Calculated properties

Crystal, Symmetry, System, Functional, Remark, κL ∥ a (within one 100 nm grain) [W/(m K)], Intragranular κ_lat along the b axis (grain size 100 nm) [W/(m K)], Phonon thermal conductivity in the c direction inside one 100 nm grain [W/(m K)]
trigonal AlGeP, "P3m1, no. 156", T = 300 K, r2SCAN, -, 24, 24, 7.7
trigonal AgCuF6, "P312, no. 149", T = 600 K, r2SCAN, -, 2.6, 2.6, 4.9
monoclinic InSbSe, "Cm, no. 8", T = 300 K, r²SCAN+rVV10, -, 1.4, 3.4, 0.86
triclinic CdSnGeAsP, "P1, no. 1", T = 600 K, r2SCAN, -, 1.2, 1.1, 0.82
tetragonal TiCr5Ga2, "P-4m2, no. 115", T = 300 K, r2SCAN, "metallic, and in good metals electrons carry most of the heat; the lattice part leaves out scattering by electrons, so may be too high", 9.9, 9.9, 8.9
tetragonal MgZn2BeO4, "I-42m, no. 121", T = 300 K, r2SCAN, -, 16, 16, 12
Eu2MgSi2O7, P-421m, at 600 K, r2SCAN, -, 1.4, 1.4, 0.78
rhombohedral strontium monouranate, -, T = 600 K, r2SCAN, -, 3.6, 3.6, 3.4